Relaxed structures from a DFT study of these cases:
- a 2-atom Al cluster on monolayer 1T-SnS2
- a single Al adatom on monolayer 1T-SnS2
- a 3-atom Al cluster on monolayer 1T-SnS2
- a 4-atom Al cluster on monolayer 1T-SnS2
- a 5-atom Al cluster on monolayer 1T-SnS2
- a 6-atom Al cluster on monolayer 1T-SnS2

They can include metastable forms and reference structures, such as a clean host or a free molecule. Learned potentials proposed many of the starting structures, and made any amorphous part.

A slab (Al4S32Sn16), relaxed in PBEsol:
52
Lattice="14.5828 0 0 7.2914 12.629 0 0 0 21.3437" pbc="T T F"
S 14.583 2.248 1.84
S 9.238 11.506 1.84
S 19.928 11.506 1.837
S 3.706 2.14 1.924
S 10.878 2.139 1.921
S 7.291 8.351 1.921
S 14.578 8.416 1.902
S 7.292 2.097 1.977
S 5.463 5.267 1.977
S 9.121 5.266 1.976
S 12.748 5.299 1.987
S 16.417 5.3 1.989
S 10.963 8.391 1.987
S 18.197 8.395 1.988
S 12.798 11.567 1.989
S 16.369 11.562 1.988
Sn 0.001 0 3.109
Sn 3.692 0.024 3.364
Sn 10.892 0.023 3.36
Sn 1.867 3.186 3.364
Sn 12.717 3.186 3.362
Sn 14.581 6.375 3.411
Sn 5.466 9.421 3.359
Sn 9.117 9.42 3.361
Sn 12.812 9.439 3.411
Sn 16.344 9.436 3.403
Sn 7.292 0.039 3.495
Sn 5.49 3.17 3.467
Sn 9.094 3.17 3.465
Sn 3.68 6.295 3.495
Sn 7.292 6.291 3.465
Sn 10.902 6.295 3.494
S 9.089 1.063 4.95
S 5.465 7.339 4.95
S 12.77 7.373 4.934
S 16.396 7.38 4.932
S 14.588 10.509 4.932
S 5.5 1.066 4.952
S 3.674 4.23 4.953
S 7.292 4.21 4.956
S 10.911 4.229 4.951
S 9.118 7.335 4.951
S 14.583 4.081 5.133
S 10.825 10.59 5.133
S 18.338 10.588 5.124
S 1.931 1.115 5.216
S 12.652 1.113 5.216
S 7.289 10.4 5.215
Al 14.582 2.059 6.187
Al 9.073 11.599 6.186
Al 20.085 11.596 6.188
Al 21.869 12.625 7.754

A slab (Al4S32Sn16), relaxed in rev-vdW-DF2:
52
Lattice="14.7316 0 0 7.3658 12.7579 0 0 0 21.5616" pbc="T T F"
S 14.732 2.285 1.827
S 9.345 11.617 1.826
S 20.119 11.617 1.825
S 3.753 2.167 1.942
S 10.981 2.164 1.938
S 7.365 8.427 1.938
S 14.726 8.502 1.929
S 7.367 2.118 2.012
S 5.518 5.321 2.012
S 9.214 5.32 2.01
S 12.872 5.362 2.013
S 16.59 5.362 2.015
S 11.08 8.468 2.013
S 18.378 8.472 2.015
S 12.938 11.685 2.016
S 16.526 11.68 2.014
Sn 0.001 0.001 3.09
Sn 3.728 0.021 3.385
Sn 11.005 0.02 3.38
Sn 1.882 3.218 3.385
Sn 12.85 3.218 3.381
Sn 14.729 6.443 3.446
Sn 5.52 9.521 3.38
Sn 9.211 9.52 3.382
Sn 12.945 9.534 3.445
Sn 16.507 9.53 3.437
Sn 7.366 0.041 3.545
Sn 5.545 3.202 3.512
Sn 9.188 3.201 3.509
Sn 3.719 6.358 3.546
Sn 7.367 6.356 3.51
Sn 11.012 6.358 3.544
S 5.553 1.077 5.005
S 9.185 1.074 5.001
S 3.709 4.271 5.006
S 7.366 4.253 5.01
S 11.024 4.269 5.003
S 5.522 7.417 5.002
S 9.209 7.412 5.003
S 12.901 7.449 4.989
S 16.562 7.456 4.987
S 14.738 10.614 4.987
S 14.731 4.111 5.193
S 10.927 10.703 5.193
S 18.535 10.703 5.183
S 1.932 1.115 5.282
S 12.799 1.113 5.279
S 7.364 10.529 5.281
Al 14.73 2.084 6.242
Al 9.171 11.715 6.242
Al 20.285 11.712 6.243
Al 22.093 12.754 7.818

A slab (Al5S32Sn16, net moment 0.5 μB), relaxed in r2SCAN+rVV10:
53
Lattice="14.6212 0 0 7.3106 12.6623 0 0 0 21.4" pbc="T T F"
S 11.288 2.296 1.532
S 7.084 2.065 1.809
S 16.296 11.433 1.809
S 14.736 2.116 1.981
S 16.517 5.316 2.046
S 9.146 5.379 1.975
S 12.855 5.372 1.982
S 10.912 8.42 2.002
S 12.645 11.521 1.972
S 9.092 11.571 2.002
S 20.197 11.562 1.974
S 3.662 2.104 2.066
S 5.528 5.3 2.092
S 7.314 8.444 2.057
S 14.619 8.45 2.067
S 18.32 8.469 2.092
Sn 10.922 0.16 3.055
Sn 9.255 3.048 3.055
Sn 14.553 12.623 3.185
Sn 12.855 3.2 3.308
Sn 10.857 12.617 3.45
Sn 14.624 0.019 3.469
Sn 1.857 3.194 3.514
Sn 5.498 3.179 3.495
Sn 10.984 6.325 3.47
Sn 14.66 6.342 3.515
Sn 7.358 6.356 3.533
Sn 12.7 9.425 3.451
Sn 5.528 9.526 3.533
Sn 9.117 9.485 3.524
Sn 16.468 9.503 3.496
Sn 3.682 6.347 3.575
S 14.635 4.228 4.917
S 1.815 1.03 4.969
S 5.405 1.047 4.97
S 12.838 1.255 4.984
S 3.676 4.212 5.003
S 11.163 4.157 4.986
S 5.534 7.416 5.007
S 9.174 7.38 4.999
S 12.765 7.387 4.97
S 16.451 7.409 5.004
S 10.95 10.543 4.967
S 14.576 10.489 4.971
S 7.323 10.586 4.998
S 7.252 4.262 5.089
S 18.283 10.482 5.089
S 8.774 0.847 5.36
Al 10.88 2.064 6.342
Al 8.411 3.016 6.71
Al 17.784 12.112 6.707
Al 6.689 1.107 6.922
Al 15.27 11.572 6.922

A slab (Al5S32Sn16, net moment 1 μB), relaxed in r2SCAN+rVV10:
53
Lattice="14.6212 0 0 7.3106 12.6623 0 0 0 21.4" pbc="T T F"
S 12.504 5.42 1.54
S 14.771 2.002 1.862
S 7.3 2.053 1.922
S 10.911 2.088 1.873
S 16.581 5.208 1.884
S 16.602 11.617 1.946
S 3.68 2.122 2.039
S 5.504 5.209 2.027
S 9.041 5.215 1.964
S 7.305 8.403 2.026
S 18.282 8.417 1.992
S 10.961 8.49 2.041
S 14.627 8.647 1.98
S 12.65 11.579 2.036
S 20.135 11.576 1.986
S 9.137 11.588 2.062
Sn 14.48 6.271 2.999
Sn 12.825 3.18 3.165
Sn 10.877 6.293 3.237
Sn 9.094 3.062 3.335
Sn 1.815 3.096 3.408
Sn 5.584 3.059 3.411
Sn 3.705 6.297 3.357
Sn 16.501 9.621 3.366
Sn 11.017 0.027 3.458
Sn 7.303 6.333 3.528
Sn 5.502 9.508 3.476
Sn 9.119 9.511 3.536
Sn 12.757 9.587 3.503
Sn 7.304 12.644 3.475
Sn 7.324 0.003 3.594
Sn 10.954 12.66 3.561
S 12.812 0.994 4.891
S 7.345 4.176 4.91
S 5.442 7.362 4.937
S 9.179 7.355 4.912
S 18.273 10.536 4.935
S 1.812 1.028 4.969
S 9.357 1.251 4.988
S 11.048 4.48 5.043
S 7.291 10.521 4.984
S 10.951 10.565 5.041
S 5.325 1.228 5.055
S 3.516 4.364 5.099
S 16.561 7.412 5.093
S 14.689 10.273 5.232
S 14.705 4.051 5.344
S 12.663 7.517 5.343
Al 12.89 5.318 6.109
Al 16.358 5.352 6.206
Al 14.656 8.198 6.205
Al 16.765 7.535 7.88
Al 14.479 6.151 8.042

A slab (Al5S32Sn16, net moment 1 μB), relaxed in r2SCAN+rVV10:
53
Lattice="14.6212 0 0 7.3106 12.6623 0 0 0 21.4" pbc="T T F"
S 20.074 11.565 0.948
S 7.427 8.446 1.022
S 9.176 4.992 1.605
S 10.958 2.24 1.666
S 18.188 8.236 1.704
S 16.341 11.652 1.816
S 5.39 5.202 1.912
S 16.366 5.217 1.946
S 14.535 8.436 1.936
S 14.531 2.01 2.029
S 3.672 2.125 2.011
S 12.663 5.492 1.976
S 10.937 8.537 2.003
S 12.803 11.649 2.011
S 9.156 11.707 1.998
S 7.312 2.084 2.088
Sn 5.613 9.525 2.269
Sn 7.492 6.483 2.486
Sn 18.523 12.602 2.52
Sn 12.759 3.371 3.154
Sn 9.184 3.173 3.374
Sn 18.216 6.31 3.382
Sn 14.571 6.372 3.449
Sn 16.411 9.472 3.388
Sn 9.188 9.601 3.362
Sn 3.73 0.052 3.508
Sn 5.494 3.188 3.533
Sn 16.451 3.186 3.459
Sn 12.791 9.502 3.465
Sn 7.385 12.64 3.52
Sn 14.643 12.621 3.511
Sn 10.83 6.405 3.736
S 14.532 4.172 4.831
S 1.887 1.149 4.947
S 11.092 3.775 4.897
S 3.639 4.252 4.919
S 16.427 7.279 4.879
S 11.04 10.609 4.944
S 14.588 10.554 4.934
S 5.506 1.088 4.988
S 12.891 7.455 5.005
Al 20.064 9.473 4.974
S 9.037 1.075 5.065
S 7.382 4.13 5.093
Al 7.283 6.399 5.135
Al 18.286 12.572 5.191
S 5.174 7.241 5.33
S 18.054 10.351 5.51
Al 8.013 9.414 6.004
Al 21.174 11.657 6.185
S 12.572 0.727 6.477
S 8.609 7.397 6.583
S 8.427 11.213 7.181

A slab (Al5S32Sn16, net moment 0.3 μB), relaxed in PBEsol:
53
Lattice="14.5828 0 0 7.2914 12.629 0 0 0 21.3437" pbc="T T F"
S 11.205 2.259 1.599
S 7.079 2.061 1.827
S 16.26 11.415 1.827
S 9.118 5.375 1.927
S 20.152 11.523 1.926
S 14.673 2.119 1.973
S 12.818 5.332 1.973
S 16.459 5.293 2.046
S 7.301 8.424 1.999
S 10.894 8.405 1.955
S 9.08 11.547 1.955
S 12.643 11.509 1.956
S 3.651 2.105 2.051
S 5.495 5.281 2.067
S 14.585 8.423 2.051
S 18.258 8.433 2.066
Sn 10.911 0.102 3.094
Sn 9.19 3.083 3.095
Sn 14.524 12.596 3.229
Sn 12.802 3.181 3.342
Sn 0.015 0.01 3.43
Sn 10.954 6.323 3.43
Sn 12.671 9.406 3.425
Sn 10.835 12.585 3.425
Sn 1.84 3.18 3.52
Sn 5.471 3.172 3.497
Sn 14.611 6.318 3.521
Sn 7.335 6.352 3.488
Sn 5.523 9.49 3.488
Sn 9.099 9.463 3.485
Sn 16.42 9.467 3.495
Sn 3.669 6.328 3.568
S 14.57 4.202 4.943
S 10.923 10.516 4.947
S 1.811 1.015 4.962
S 5.426 1.035 4.983
S 12.79 1.194 5.017
S 3.659 4.202 5.015
S 11.075 4.163 5.017
S 5.529 7.402 4.989
S 9.153 7.373 4.967
S 12.722 7.375 4.962
S 16.405 7.383 5.014
S 14.547 10.496 4.982
S 7.316 10.554 4.967
S 7.231 4.279 5.081
S 18.259 10.437 5.08
S 8.855 0.904 5.274
Al 10.961 2.12 6.36
Al 8.489 3.081 6.648
Al 17.85 12.127 6.645
Al 6.762 1.168 6.895
Al 15.33 11.587 6.895

A slab (Al5S32Sn16, net moment 0.4 μB), relaxed in rev-vdW-DF2:
53
Lattice="14.7316 0 0 7.3658 12.7579 0 0 0 21.5616" pbc="T T F"
S 11.32 2.283 1.606
S 7.143 2.09 1.823
S 16.43 11.52 1.823
S 9.209 5.45 1.949
S 20.373 11.63 1.949
S 14.824 2.137 2
S 12.946 5.39 2
S 7.376 8.511 2.041
S 11.002 8.492 1.991
S 12.763 11.621 1.969
S 9.172 11.661 1.991
S 3.683 2.127 2.074
S 5.553 5.34 2.094
S 16.628 5.348 2.072
S 14.732 8.505 2.074
S 18.45 8.518 2.094
Sn 11.028 0.096 3.104
Sn 9.28 3.123 3.104
Sn 14.676 12.726 3.226
Sn 12.929 3.211 3.367
Sn 0.015 0.009 3.477
Sn 5.53 3.204 3.525
Sn 7.409 6.417 3.535
Sn 11.063 6.388 3.476
Sn 12.801 9.502 3.46
Sn 5.579 9.587 3.535
Sn 9.193 9.56 3.539
Sn 16.588 9.567 3.525
Sn 10.946 12.714 3.459
Sn 1.86 3.213 3.557
Sn 3.706 6.393 3.609
Sn 14.761 6.383 3.557
S 1.833 1.028 5.012
S 5.473 1.05 5.027
S 14.72 4.246 4.987
S 9.244 7.446 5.03
S 5.583 7.476 5.048
S 12.855 7.452 5.013
S 11.042 10.628 4.999
S 14.695 10.594 5.027
S 7.388 10.661 5.03
S 12.915 1.215 5.057
S 3.698 4.244 5.062
S 11.193 4.197 5.057
S 7.303 4.32 5.14
S 16.573 7.46 5.062
S 18.442 10.544 5.141
S 8.949 0.916 5.33
Al 11.063 2.137 6.435
Al 8.549 3.108 6.733
Al 18.014 12.231 6.73
Al 6.809 1.166 6.953
Al 15.462 11.694 6.954

A slab (Al5S32Sn16, net moment 1 μB), relaxed in PBEsol:
53
Lattice="14.5828 0 0 7.2914 12.629 0 0 0 21.3437" pbc="T T F"
S 16.561 5.219 1.822
S 12.544 5.255 1.758
S 14.61 2.04 1.911
S 7.279 2.074 1.9
S 18.277 8.421 1.921
S 14.589 8.623 1.871
S 16.552 11.617 1.897
S 3.652 2.108 1.981
S 10.895 2.105 1.95
S 5.533 5.208 1.982
S 9.074 5.211 2.013
S 7.303 8.378 2.01
S 10.923 8.407 2.004
S 9.095 11.572 2.023
S 12.607 11.559 1.956
S 20.077 11.58 1.992
Sn 14.539 6.314 3.049
Sn 12.752 3.126 3.326
Sn 3.727 6.295 3.291
Sn 16.461 9.591 3.288
Sn 1.82 3.109 3.368
Sn 5.533 3.064 3.395
Sn 9.034 3.06 3.383
Sn 10.876 6.285 3.365
Sn 12.718 9.556 3.409
Sn 10.965 0.009 3.48
Sn 7.299 6.318 3.535
Sn 5.495 9.488 3.458
Sn 9.101 9.482 3.509
Sn 7.287 12.611 3.497
Sn 10.908 12.623 3.513
Sn 14.573 12.625 3.502
S 7.301 4.163 4.935
S 5.421 7.35 4.923
S 18.223 10.511 4.921
S 1.815 1.025 4.964
S 12.753 0.99 4.953
S 5.331 1.175 5.003
S 9.251 1.18 4.988
S 9.142 7.343 4.966
S 7.276 10.493 4.986
S 10.924 10.536 4.993
S 3.535 4.369 5.07
S 11.026 4.365 5.134
S 16.563 7.442 5.057
S 14.636 10.285 5.144
S 14.616 4.096 5.262
S 12.629 7.467 5.272
Al 16.326 5.359 6.145
Al 14.624 8.217 6.137
Al 12.837 5.315 6.17
Al 16.769 7.573 7.769
Al 14.492 6.186 8.034

A slab (Al5S32Sn16, net moment 1 μB), relaxed in rev-vdW-DF2:
53
Lattice="14.7316 0 0 7.3658 12.7579 0 0 0 21.5616" pbc="T T F"
S 12.65 5.388 1.681
S 14.814 2.021 1.879
S 7.346 2.072 1.888
S 11.004 2.101 1.894
S 16.728 5.281 1.86
S 16.731 11.72 1.937
S 3.691 2.123 2.006
S 5.564 5.261 2.014
S 9.139 5.265 1.986
S 7.371 8.46 2.041
S 11.038 8.518 2.048
S 18.442 8.49 1.987
S 14.746 8.731 1.955
S 12.728 11.666 2.02
S 20.287 11.672 2.008
S 9.195 11.676 2.063
Sn 14.661 6.365 3.079
Sn 9.135 3.073 3.334
Sn 12.899 3.168 3.261
Sn 10.966 6.334 3.323
Sn 1.826 3.127 3.394
Sn 5.61 3.079 3.394
Sn 3.753 6.346 3.362
Sn 16.634 9.704 3.364
Sn 11.09 0.02 3.494
Sn 5.549 9.58 3.509
Sn 12.848 9.661 3.503
Sn 7.359 12.735 3.517
Sn 7.364 0.003 3.595
Sn 7.366 6.378 3.564
Sn 9.19 9.579 3.564
Sn 11.022 12.754 3.574
S 7.387 4.193 4.939
S 1.819 1.03 5.01
S 12.896 0.981 4.97
S 9.413 1.261 5.024
S 5.483 7.418 4.985
S 9.251 7.408 4.987
S 7.348 10.597 5.041
S 18.405 10.618 4.984
S 5.346 1.246 5.074
S 3.56 4.409 5.14
S 11.129 4.467 5.134
S 11.029 10.649 5.08
S 16.693 7.481 5.153
S 14.803 10.381 5.272
S 14.77 4.149 5.351
S 12.796 7.552 5.384
Al 12.947 5.359 6.202
Al 16.504 5.385 6.229
Al 14.779 8.314 6.252
Al 16.968 7.633 7.894
Al 14.625 6.223 8.093

A slab (Al6S32Sn16), relaxed in r2SCAN+rVV10:
54
Lattice="14.6212 0 0 7.3106 12.6623 0 0 0 21.4" pbc="T T F"
S 9.282 5.319 1.562
S 5.143 5.498 1.575
S 7.371 1.8 1.689
S 11.16 1.935 1.863
S 3.609 1.997 1.866
S 14.656 2.098 2.011
S 12.845 5.281 2.01
S 16.334 5.311 2.003
S 7.285 8.626 1.972
S 10.985 8.529 2.055
S 9.146 11.638 2.07
S 20.131 11.588 2.087
S 12.789 11.659 2.111
S 14.581 8.482 2.16
S 18.235 8.497 2.163
S 16.45 11.586 2.189
Sn 9.15 3.111 2.886
Sn 5.527 3.298 3.019
Sn 7.217 6.274 2.991
Sn 1.94 3.124 3.333
Sn 10.879 6.331 3.265
Sn 12.826 3.108 3.369
Sn 18.224 6.289 3.444
Sn 14.61 6.353 3.53
Sn 9.103 9.554 3.513
Sn 18.346 12.624 3.538
Sn 3.633 0.047 3.555
Sn 7.307 0.05 3.57
Sn 20.112 9.521 3.57
Sn 12.778 9.615 3.567
Sn 7.329 12.65 3.561
Sn 16.443 9.507 3.694
S 10.977 4.222 4.812
S 3.507 4.213 4.913
S 9.175 1.029 5.037
S 1.817 1.106 4.981
S 12.813 1.093 4.979
S 16.421 7.326 5.021
S 9.251 7.409 4.968
S 10.917 10.599 5.03
S 5.494 1.064 5.119
S 14.499 4.225 5.084
S 5.349 7.203 5.086
S 12.749 7.224 5.09
S 7.325 10.549 5.054
S 14.588 10.592 5.098
S 18.342 10.568 5.102
S 7.708 4.176 5.203
Al 12.694 5.17 6.186
Al 6.059 2.885 6.624
Al 6.047 5.55 6.61
Al 8.661 2.572 6.743
Al 8.589 5.974 6.661
Al 10.541 4.327 7.233

A slab (Al6S32Sn16), relaxed in r2SCAN+rVV10:
54
Lattice="14.6212 0 0 7.3106 12.6623 0 0 0 21.4" pbc="T T F"
S 9.3 5.386 1.494
S 7.321 1.76 1.632
S 5.132 5.481 1.561
S 11.19 1.918 1.854
S 3.61 1.993 1.877
S 14.665 2.102 2.038
S 12.852 5.283 2.007
S 16.337 5.304 2.008
S 7.274 8.655 1.97
S 11.011 8.537 2.056
S 9.143 11.648 2.089
S 20.127 11.592 2.116
S 12.79 11.652 2.112
S 14.585 8.487 2.156
S 18.241 8.492 2.168
S 16.453 11.576 2.194
Sn 9.123 3.133 2.824
Sn 5.555 3.289 2.989
Sn 7.237 6.271 2.956
Sn 10.874 6.323 3.233
Sn 1.947 3.119 3.344
Sn 12.812 3.11 3.378
Sn 18.235 6.272 3.452
Sn 14.617 6.351 3.534
Sn 9.106 9.552 3.511
Sn 3.639 0.048 3.572
Sn 7.311 0.067 3.557
Sn 20.108 9.514 3.58
Sn 12.784 9.62 3.561
Sn 18.33 12.642 3.559
Sn 7.32 12.651 3.588
Sn 16.445 9.503 3.693
S 10.98 4.241 4.807
S 3.486 4.199 4.929
S 1.803 1.103 4.998
S 12.811 1.102 5.003
S 16.424 7.328 5.022
S 9.279 7.414 4.951
S 10.931 10.576 5.033
S 9.154 0.957 5.095
S 5.492 1.059 5.137
S 14.494 4.233 5.091
S 5.324 7.211 5.098
S 12.759 7.238 5.071
S 7.317 10.534 5.064
S 14.576 10.583 5.081
S 18.338 10.552 5.105
S 7.72 4.234 5.223
Al 12.689 5.189 6.184
Al 6.08 2.926 6.553
Al 6.077 5.592 6.631
Al 8.668 2.592 6.713
Al 8.613 6.007 6.677
Al 10.544 4.347 7.244

A slab (Al6S32Sn16), relaxed in r2SCAN+rVV10:
54
Lattice="14.6212 0 0 7.3106 12.6623 0 0 0 21.4" pbc="T T F"
S 20.449 11.84 1.058
S 9.389 11.646 1.63
S 7.246 2.303 1.749
S 7.268 8.393 1.714
S 16.694 11.253 1.749
S 12.735 11.452 1.838
S 3.652 2.141 1.997
S 11.114 2.262 1.971
S 5.452 5.278 2.027
S 9.172 5.333 2.014
S 17.919 8.143 1.966
S 10.994 8.36 2.052
S 14.524 2.249 2.181
S 16.342 5.197 2.233
S 14.602 8.42 2.285
S 12.758 5.203 2.372
Sn 18.624 12.498 2.559
Sn 7.493 12.558 2.775
Sn 19.97 9.491 2.945
Sn 14.695 12.591 2.996
Sn 9.085 3.179 3.205
Sn 7.26 6.519 3.302
Sn 10.978 12.611 3.304
Sn 5.463 3.172 3.397
Sn 9.104 9.503 3.528
Sn 12.704 9.463 3.504
Sn 3.639 6.294 3.604
Sn 10.924 6.417 3.611
Sn 1.852 3.138 3.668
Sn 16.508 9.426 3.669
Sn 14.608 6.3 3.808
Sn 12.779 3.128 3.879
S 1.856 0.934 4.789
S 9.137 1.093 4.837
S 5.526 7.475 4.833
S 6.947 11.19 4.779
S 5.493 1.165 4.954
S 7.297 4.085 4.968
S 3.738 4.204 5.031
S 9.027 7.148 5.022
S 11.231 10.729 4.989
Al 19.513 12.007 5.026
S 10.765 4.044 5.195
S 16.482 7.332 5.176
S 12.716 7.418 5.152
S 14.794 10.615 5.16
S 14.66 4.193 5.253
S 18.061 10.467 5.73
S 12.63 1.37 5.91
Al 7.303 2.023 6.065
Al 16.339 11.861 6.35
Al 10.516 2.028 6.483
Al 8.561 1.234 8.211
Al 10.698 0.013 8.554

A slab (Al6S32Sn16), relaxed in r2SCAN+rVV10:
54
Lattice="14.6212 0 0 7.3106 12.6623 0 0 0 21.4" pbc="T T F"
S 6.847 8.483 0.494
S 9.201 11.816 1.005
S 10.995 8.246 1.5
S 9.235 5.097 1.709
S 13.055 11.716 1.706
S 19.994 11.732 1.726
S 17.904 8.486 1.812
S 3.725 2.369 1.936
S 13.088 5.125 1.911
S 11.087 2.026 1.981
S 7.349 2.129 1.983
S 14.832 2.101 2.126
S 5.577 5.406 2.073
S 14.491 8.452 2.127
Sn 8.665 9.31 2.053
S 16.587 5.434 2.195
S 16.481 11.591 2.157
Sn 5.529 9.285 2.377
Sn 10.929 12.61 2.6
Sn 11.089 6.09 2.92
Sn 7.473 12.374 2.893
Sn 12.466 9.533 3.165
Sn 7.537 6.429 3.334
Sn 9.209 3.114 3.386
Sn 7.353 0.087 3.502
Sn 1.946 3.348 3.517
Sn 5.588 3.351 3.483
Sn 12.852 3.014 3.561
Sn 14.654 6.331 3.55
Sn 16.383 9.458 3.586
Sn 18.345 12.651 3.563
Sn 3.768 6.505 3.844
S 10.976 4.224 4.765
S 12.216 7.19 4.826
S 12.867 0.949 4.944
S 9.223 1.114 4.944
S 7.52 4.351 4.862
S 14.628 4.192 5.002
S 9.519 9.664 5.01
S 5.774 1.386 5.068
S 3.673 4.061 5.108
S 18.195 10.505 5.148
S 16.038 7.52 5.189
Al 5.56 9.427 5.16
S 14.789 10.85 5.193
Al 4.014 0.01 5.32
Al 8.383 11.639 5.367
Al 12.628 10.526 5.8
S 2.071 0.827 6.031
S 6.278 7.506 6.004
Al 11.112 8.598 6.417
Al 8.074 8.727 6.581
S 6.8 10.724 6.66
S 9.625 7.798 7.84

A slab (Al6S32Sn16), relaxed in r2SCAN+rVV10:
54
Lattice="14.6212 0 0 7.3106 12.6623 0 0 0 21.4" pbc="T T F"
S 12.635 5.363 1.78
S 14.679 2.022 1.932
S 7.326 2.084 1.899
S 16.519 5.196 1.853
S 14.635 8.617 1.919
S 3.684 2.117 2.008
S 10.93 2.066 1.976
S 5.514 5.23 1.996
S 9.071 5.239 1.971
S 7.292 8.4 1.991
S 10.931 8.473 1.951
S 18.281 8.474 1.974
S 9.136 11.607 2.009
S 12.75 11.63 1.978
S 16.506 11.614 2.008
S 20.105 11.584 2.016
Sn 14.588 6.342 3.128
Sn 10.881 6.325 3.294
Sn 1.828 3.105 3.394
Sn 5.573 3.098 3.377
Sn 9.105 3.091 3.388
Sn 12.803 3.125 3.35
Sn 3.696 6.308 3.353
Sn 12.744 9.561 3.362
Sn 16.498 9.551 3.394
Sn 7.32 0.038 3.455
Sn 7.307 6.349 3.503
Sn 5.505 9.488 3.492
Sn 9.112 9.509 3.467
Sn 7.304 12.638 3.499
Sn 18.323 12.644 3.518
Sn 10.94 12.653 3.494
S 5.46 1.118 4.943
S 7.323 4.178 4.907
S 9.169 7.376 4.905
S 10.991 10.561 4.936
S 12.795 0.949 4.98
S 1.847 1.007 4.962
S 9.193 1.101 4.962
S 5.515 7.368 4.956
S 7.319 10.527 4.968
S 18.263 10.531 4.954
S 3.593 4.257 5.114
S 10.938 4.417 5.096
S 14.626 10.433 5.066
S 12.741 7.497 5.213
S 16.477 7.511 5.242
S 14.659 4.188 5.441
Al 12.753 5.316 6.156
Al 16.517 5.332 6.208
Al 14.6 8.446 6.315
Al 13.269 6.788 8.209
Al 16.003 6.86 8.199
Al 14.589 8.775 8.948

A slab (Al6S32Sn16), relaxed in r2SCAN+rVV10:
54
Lattice="14.6212 0 0 7.3106 12.6623 0 0 0 21.4" pbc="T T F"
S 3.498 2.197 1.777
S 7.385 2.054 1.865
S 5.498 5.458 1.928
S 12.851 11.519 1.922
S 20.1 11.579 1.884
S 10.997 2.061 1.991
S 14.56 2.069 1.978
S 12.782 5.241 2.002
S 9.145 5.295 1.972
S 16.423 5.301 1.983
S 7.389 8.443 1.983
S 10.981 8.416 2.011
S 14.617 8.439 2.023
S 18.201 8.446 1.978
S 9.105 11.572 1.955
S 16.467 11.615 2.008
Sn 5.446 3.186 3.136
Sn 9.185 3.14 3.344
Sn 16.367 3.147 3.312
Sn 10.977 12.625 3.327
Sn 7.364 6.397 3.384
Sn 18.23 6.402 3.397
Sn 20.108 9.525 3.445
Sn 7.261 12.574 3.361
Sn 14.607 12.605 3.397
Sn 18.352 12.59 3.377
Sn 12.787 3.18 3.503
Sn 10.985 6.326 3.491
Sn 14.598 6.343 3.49
Sn 9.182 9.484 3.495
Sn 12.787 9.473 3.502
Sn 16.425 9.491 3.504
S 12.799 1.01 4.894
S 10.98 4.196 4.95
S 14.643 4.201 4.923
S 9.122 7.371 4.946
S 7.385 10.615 4.949
S 12.793 7.357 4.974
S 16.465 7.399 4.961
S 10.96 10.452 4.966
S 14.638 10.508 4.965
S 18.235 10.63 4.95
S 9.08 1.125 5.094
S 1.817 1.235 5.091
S 5.51 7.263 5.083
S 7.357 4.331 5.213
S 3.621 4.325 5.258
S 5.535 1.012 5.431
Al 3.618 2.123 6.161
Al 7.377 2.177 6.214
Al 5.503 5.279 6.317
Al 4.061 3.697 8.146
Al 6.799 3.653 8.251
Al 5.444 5.636 8.938

A slab (Al6S32Sn16), relaxed in r2SCAN+rVV10:
54
Lattice="14.6212 0 0 7.3106 12.6623 0 0 0 21.4" pbc="T T F"
S 12.564 5.45 1.634
S 16.387 4.995 1.735
S 14.742 1.958 1.943
S 9.038 5.241 1.94
S 10.953 8.523 1.95
S 14.626 8.605 1.921
S 18.292 8.584 1.892
S 7.319 2.095 1.953
S 10.906 2.055 1.98
S 5.545 5.2 1.962
S 7.315 8.443 1.96
S 9.168 11.607 2.035
S 20.114 11.585 2.021
S 3.715 2.087 2.072
S 12.818 11.645 2.066
S 16.438 11.64 2.073
Sn 14.567 6.255 3.041
Sn 10.872 6.324 3.214
Sn 18.242 6.323 3.247
Sn 12.834 3.163 3.282
Sn 1.833 3.095 3.415
Sn 9.128 3.125 3.407
Sn 5.565 3.156 3.44
Sn 12.776 9.527 3.406
Sn 16.507 9.508 3.402
Sn 7.333 0.085 3.485
Sn 7.283 6.374 3.466
Sn 5.498 9.474 3.472
Sn 9.119 9.514 3.462
Sn 7.295 12.636 3.522
Sn 18.335 12.646 3.534
Sn 10.95 12.648 3.556
S 7.349 4.215 4.919
S 5.577 7.415 4.943
S 9.203 7.379 4.852
S 1.825 1.027 4.987
S 12.789 0.973 4.983
S 5.516 1.088 4.983
S 9.158 1.091 4.972
S 7.322 10.523 4.957
S 11.002 10.535 4.966
S 18.272 10.532 4.952
S 10.906 4.471 5.078
S 14.613 10.436 5.077
S 3.522 4.112 5.153
S 12.73 7.512 5.24
S 16.469 7.542 5.286
S 14.721 4.138 5.527
Al 12.794 5.285 6.081
Al 16.553 5.358 6.225
Al 14.612 8.453 6.338
Al 13.166 6.819 8.125
Al 15.9 6.808 8.254
Al 14.496 8.741 8.989
